Simulation summary

Boltzmann transport at a constant relaxation time (r²SCAN's bands fitted to HSE06's, with spin-orbit coupling) run on NaNbTe2 [P63/mmc], temperature: 600, bands: hse06, doping: 20 finished: constant-relaxation-time thermoelectric power for 10²⁰ holes/cm³ at 600 K = 195 μV K⁻¹, conductivity effective mass at a hole concentration of 10²⁰ cm⁻³ and 600 K = 0.63 m₀, Nv*K* for holes (p = 10²⁰ cm⁻³, T = 600 K) = 2.0, p-type power factor maximised over carrier concentration at 600 K for a 10 fs scattering time = 17.8 μW/(cm K²), maximum p-type power factor along the best axis at 600 K (τ = 10 fs) = 23.7 μW/(cm K²), thermoelectric power factor (PF) anisotropy ratio, best/worst axis, with hole doping optimised for the best axis (T = 600 K) = 3.8
r2SCAN run on NbP₅O₁₅ [P1, triclinic] finished: optical permittivity ε_opt = 2.82, frequency of the lowest-lying optical mode = 67 1/cm, maximum zone-center phonon frequency with LO-TO splitting = 1387 1/cm, reciprocal effective permittivity for polarons (1/ε∞ − 1/ε0) = 0.227
DD-r²SCANH run on gamma-lithium tetrathiophosphate finished: DD-r2SCANH minimum direct gap minus fundamental gap = 0.00 eV
phonons at Γ and the response to a field (PBEsol) run on SmAgSe₂ [P3m1, trigonal], temperature: 300, carriers: holes, doping: 19 finished: relative permittivity εr (static, AMSET input) = 17.0, effective POP energy = 23 meV
r2SCAN run on CsPb₂Nb₃O₁₀ [Pmc2₁, orthorhombic] finished: ΔEf = -2.50 eV atom⁻¹
a learned potential, on a structure that the potential relaxed and DFT didn't run on NbBeGa₂ [I4/mmm, tetragonal] finished: volume after relaxation with a machine-learning interatomic potential instead of DFT = 14.16 Å3/atom, formation energy from a machine-learning potential on its own relaxed structure without DFT relaxation = -0.226 eV atom⁻¹, MLIP energy above competing phases (MLIP-relaxed structure, no DFT relaxation) = 127 meV atom⁻¹
r2SCAN run on NbFeSi [Pnma, orthorhombic] finished: ΔEf = -0.56 eV atom⁻¹
HSE06 run on Rb3(SeO4)F [P-43m] finished: computed Eg^dir = 6.02 eV